DFT results

[rev-vdW-DF2] a 6-atom In cluster on monolayer MoTe2, lowest form found, unreacted with the surface (remark: the same calculation in r2SCAN+rVV10 missed its lab check): energy gain per atom on clustering of isolated adatoms (positive if clustering is favorable) = 0.58 eV, energy required to detach a single atom from the cluster onto the bare surface as an isolated adatom = 0.86 eV, Eb/n relative to isolated gas-phase atoms (positive = bound) = 1.76 eV, binding energy relative to separate adsorbed clusters of 4 and 2 atoms (positive if bound) = 1.05 eV, binding energy relative to separate adsorbed clusters of 3 and 3 atoms (positive if bound) = 1.59 eV
[HISS + transition-state theory with r2SCAN prefactors] oxygen vacancy in amorphous mixed In–Sn oxide, metal ratio In:Sn = 1:1, averaged over sites (remark: a learned potential made the glass; not checked against measurements): log10 of the vacancy jump rate in Hz at 100 °C, lowest-barrier jump, charge state +2 = 2.8, log10 of the vacancy jump rate in Hz at 250 °C, lowest-barrier jump, charge state +2 = 5.7, log10 of the vacancy jump rate in Hz at 400 °C, lowest-barrier jump, charge state +2 = 7.4